| Crystal | Case | Method | Remark | Activation energy for reaction out of the adsorbed state from the Arrhenius equation at 250 °C [eV] | log10(k/s⁻¹) from the adsorbed state at 250 °C | log10 of the backward rate constant (s⁻¹) at 250 °C | log10 of the reaction probability at 250 °C |
|---|---|---|---|---|---|---|---|
| methylated a-SiO2 slab modeling SiOCH, bearing 2.8 Si-CH3 groups and 1.4 OH groups per nm² | reaction O-H* + Ru(EtCp)2 → O-Ru(EtCp)* + EtCpH (Ru(EtCp)2 = bis(ethylcyclopentadienyl)ruthenium) at a full inhibitor layer of benzoic acid (bound by PhCOOH + OH* → C7H5O2* + H2O; 0.7 per nm²), 1.45 nm² surface unit cell, gas-phase pressure of 10 Pa | transition-state theory on rev-vdW-DF2//r2SCAN+rVV10 | not checked against measurements; an unconfirmed saddle; one patch of a glass that a learned potential made; the slab may have a lower form; with estimated vibrations | 2.28 | -8.8 | 8.6 | -22.6 |